Calculated properties

Formula & Symmetry & System & Theory & Result \\
\hline
tetragonal MgRh4ZnGa2 & P4/mmm, tetragonal & P4/mmm order with 33% unlike pairs & DFT-r2SCAN & mean density of states in a window of roughly ±0.4 eV centred on EF 0.286 states/eV per atom; total energy minus that of the P4/mmm configuration in which 100% of pairs are unlike 16.65 meV per atom \\
trigonal ZrTiVN3 & P3m1, trigonal & - & DFT-r2SCAN & mean density of states in a window of roughly ±0.2 eV centred on EF 0.514 states/eV per atom \\
orthorhombic Zn3SSeTe & Imm2, orthorhombic & -3% uniaxial strain along [010] & DFT-r2SCAN & me* 0.14 m_0 \\
Nb4MoSi3C8 & P3m1 & +1.6% biaxial strain in the (0001) plane, other dimensions held & DFT-HSE06 & theoretical energy band gap 0.00 eV \\
monoclinic Al2SSeTe & Cm, monoclinic & - & GW (G₀W₀@HSE06) & theoretical energy band gap 2.87 eV \\
monoclinic BaSrCdLaTe4 & P2/m, monoclinic & - & DFT-HSE06 & enthalpy of formation -1.49 eV per atom \\
orthorhombic Ru3Ni & Pmm2, orthorhombic & - & DFT-r2SCAN & crystallographic density Dx 11.65 g/cm^3; average nearest-neighbor distance 2.580 angstrom; cell parameter a 2.695 angstrom; unit-cell parameter b 4.182 angstrom; unit-cell edge length c 4.578 angstrom; average Ni-site bond length (12 nearest neighbors) 2.625 angstrom \\
rhombohedral TaMo2Ni & R-3m, rhombohedral & - & HSEsol & mean density of states in a window of roughly ±0.2 eV centred on EF 0.624 states/eV per atom; average Fermi velocity 4.959 10⁵ m/s \\